Calculated properties

| Crystal | Case | Functional | Remark | Formation energy at the electrode's Fermi level (against fcc Al and N2 molecules) [eV] |
|---|---|---|---|---|
| Al-substituted N site in an a-HfO$_{2}$ stack with TiN(111) electrodes on both sides and 5.2 more O per square nanometre | outermost electrode layer at interface 1, site coordinated by 6 Ti, 8.6×10¹³ cm⁻² | hybrid DFT (HSE06) | one site in one model; the defect moves or rebonds away from this site; includes a wider rearrangement of the stack; run without spin; a hybrid's energy for a metal is a doubtful reference; not checked against measurements | 5.48 |